TASK on r2SCAN geometries predicts that Si3Ge (P-4m2) with Sb on 12.5% of the Ge sites (1.5×10²¹ cm⁻³) (ordered alloy, periodic array of neutral dopants, at the undoped r2SCAN lattice, no spin-orbit coupling) (remark: not checked against measurements) has a free-electron count per dopant of 1.
rev-vdW-DF2 predicts that Ta((CH3)3CN)(N(CH3)2)3 adsorbed on Si-terminated TaSi2(10-12) (remark: this method missed its lab check) has a surface binding energy of the adsorbate, E$_{b}$ (negative if bound) of -2.30 eV and a formation energy taking Ta(s), CH$_{4}$(g), NH$_{3}$(g) and H$_{2}$(g) as the reference states of 5.46 eV.
RPBE//rev-vdW-DF2 gives detachment of C$_{2}$H$_{4}$ from surface-bound Rh(C$_{2}$H$_{4}$), with both C$_{2}$H$_{4}$ and Rh staying adsorbed, on Rh(111) (remark: this method puts whole depositions too far uphill) an energy of reaction with all species adsorbed separately of 0.61 eV.
RPBE-D3//r2SCAN+rVV10 gives AlCl3 adsorbed on hydroxylated α-Al2O3(1-102), with 4.1 terminal OH and 4.1 bridging OH per nm² (coverage 0.82 per nm², intact) (remark: not checked against measurements; partly dissociated, with a bond stretched by over 18%; a bond of the surface opens) an adsorption energy referenced to half a gas-phase Al$_{2}$Cl$_{6}$ molecule of -2.26 eV.
B3LYP-D4/C-PCM predicts that Si(OH)$_{3}$-OSi(OH)$_{3}$ (SiO$_{2}$ cluster model) + H2O at TS1 of aqueous Si-O bond cleavage (2 further explicit waters, in pure water, associative path; at this point: Si-O forms) has a length of the Si–O bond to the leaving group of 1.639 angstrom, an imaginary frequency magnitude of 148 1/cm, a Si-O distance (forming bond) of 2.248 angstrom and an angle of the bond being formed to the leaving-group bond of 85 °.
ωB97M-V//ωB97X-D3(BJ) gives the gas-phase silylation reaction Mo(N(CH$_{3}$)$_{2}$)4 + SiH$_{4}$ → Mo(N(CH$_{3}$)$_{2}$)3(SiH$_{3}$) + HN(CH$_{3}$)$_{2}$ (remark: not checked against measurements) a ΔH‡(298 K) relative to separated reactants on the triplet surface of 149.1 kJ/mol.
transition-state theory on ωB97M-V//r2SCAN+rVV10 predicts that the reaction O-H* + HfCl4 → O-HfCl3* + HCl at a full inhibitor layer of pyrrole (bound by pyrrole + OH* → C4H4N* + H2O; 3.3 per nm²), less one molecule per cell, on a-HfO$_{2}$ with an OH site density of 6.7 sites/nm² (1.19 nm² cell, gas at 10 Pa) (remark: not checked against measurements; one patch of a glass that a learned potential made; with estimated vibrations) has a log10(r$_{net}$ / s⁻¹) per site at 150 °C, competing reactions neglected of -5.8, a log10(r$_{net}$ / s⁻¹) per site at 250 °C, competing reactions neglected of -2.2 and a log10(r$_{net}$ / s⁻¹) per site at 350 °C, competing reactions neglected of 0.3.
r2SCAN+rVV10 predicts that the reaction Si-H + HBr → Si-Br + H2 of one molecule with one Si-H bond in Si$_{36}$N$_{22}$C$_{28}$H$_{54}$ model of a-SiCN:H at 39 at% H (at one 1.5 Å bond picked for a low transition state, with the attacked Si bonded to 1 H, 1 N and 2 C, and the leaving H to 1 Si) (remark: this method missed its lab check on reaction energies; the glass is a bond-switching model) has an energy of reaction (referenced to the free gas and pristine glass, with the byproduct desorbed to the gas phase, negative when favorable) of -1.08 eV.
LDA on r2SCAN+rVV10 geometries gives a free-standing (010) slab of nonpolar orthorhombic (Pbcn) Hf$_{0.5}$Zr$_{0.5}$O$_{2}$ with 8 cation layers (indexed on a 4.9 × 5.7 × 5.2 Å cell, Hf and Zr in alternate planes, bare) (remark: not checked against measurements) a surface energy σ (mean of both faces) of 1.53 J/m², an excess energy over the monoclinic bulk crystal (space group P21/c) of 501.8 meV per cation, a ΔE$_{bulk}$ of the parent phase relative to the m-phase (P21/c) of 194.4 meV per cation and a magnitude of the vacuum potential step across the slab of 0.42 eV.
TASK predicts that the SiO$_{2}$/4H-SiC(11$\bar{2}$0) interface with one nearby C atom replaced by Si (6.8 Å into the 4H-SiC from interface 2, at a site bonded to 4 Si) (remark: one site in one model; one charge is only metastable; the same calculation in HSE06 missed its lab check) has a Fermi level above the 4H-SiC VBM at which charge states +2 and +1 have equal formation energy of -0.31 eV.
scalar-relativistic r2SCAN predicts that a neutral S atom interacting with a neutral Ca atom in vacuum (lowest electronic state found, spin-unrestricted) has a 2M_S at R = 1.1 Å of 2, a 2M_S at R = 1.2 Å of 0.00, a 2M_S at R = 1.3 Å of 2, a 2M_S at R = 1.4 Å of 2, a 2M_S at R = 1.5 Å of 0.00 and a 2M_S at R = 1.6 Å of 0.00.
HSE06 predicts that an O vacancy near the interface of SiO2 on Si0.5Ge0.5(001) strained to Si (0.1 Å into the Si0.5Ge0.5 from interface 2, at a site bonded to 2 Si) (remark: one site in one model; shallow levels aren't counted) has an equilibrium defect charge state across the full band gap of Si$_{0.5}$Ge$_{0.5}$ of 0.00 e.
HSE06 on r2SCAN geometries predicts that an O atom (bonded to 2 Ga and 1 Zn; 3.22 Å from the defect) at an O vacancy holding one H (charge -1; as H on metal; the missing O was bonded to 2 Ga and 1 Zn; nearest metals Ga at 1.3 Å, Ga at 2.0 Å, Zn at 2.1 Å, Ga at 3.1 Å and Ga at 3.3 Å) in amorphous Ga-Zn oxide (Ga:Zn = 2:1) (remark: such values missed their lab check; a learned potential made the glass; metals trap two of the electrons, and in HSE06 such forms are almost never as stable as charge +1; the sign means little, as η is near 1) has a NQCC C_Q for ¹⁷O of -4.82 MHz.
r²SCAN predicts that an O atom (bonded to 2 Ga and 1 Zn; 3.87 Å from the defect) at interstitial H (charge -1; as a hydroxyl; nearest metals In at 2.6 Å, Ga at 2.6 Å, In at 2.6 Å, Ga at 2.9 Å and Ga at 3.3 Å) in amorphous In-Ga-Zn oxide (In:Ga:Zn = 1:2:1) (remark: such values missed their lab check; a learned potential made the glass; metals trap two of the electrons, and in HSE06 such forms are almost never as stable as charge +1; includes a lasting rearrangement of the glass; the sign means little, as η is near 1) has a NQCC C_Q for ¹⁷O of 3.86 MHz and an electric-field-gradient (EFG) asymmetry η of 0.94.
RPBE//r2SCAN+rVV10 gives the etch step (*Si)(*SiF)2SiF + H2O(g) + H2O(g) → (*Si)(*SiF)2Si(OH) + HF(g) + H2O(g) (H2O replacing F, with a second H2O as the proton's relay) on Si(110) with a single fluorine atom chemisorbed on each first-layer silicon atom (1.25 nm² cell) (remark: r2SCAN+rVV10 missed its lab check on barriers; a higher saddle may lie on the way) a forward barrier from the adsorbed state of 1.08 eV, a ΔE‡ measured from the separated reactants of 0.89 eV, a transition-state energy relative to the adsorbed products of 0.11 eV and an overall energy barrier (largest increase from any state to a subsequent one, including desorption) of 1.08 eV.
r²SCAN predicts that an O atom (neighbours Zn at 1.88 Å (which has 4 O), Zn at 1.92 Å (4 O), Zn at 1.98 Å (4 O), Zn at 2.14 Å (5 O); 3.51 Å from the defect) at an O vacancy (charge 0; the missing O was bonded to 1 In, 1 Ga and 2 Zn; nearest metals Zn at 1.7 Å, Zn at 1.7 Å, Ga at 1.7 Å, In at 2.4 Å and In at 3.4 Å) in a-InGaZnO$_{4}$ (cooling rate 270 K/ps) (remark: not checked against measurements; a learned potential made the glass; includes a lasting rearrangement of the glass; with the core hole its sign may differ) has an O 1s binding energy shift in the initial-state approximation, relative to the O mean in the pristine film of -0.21 eV and an initial-state ΔBE(O 1s) vs. the same atom without the defect of -0.65 eV.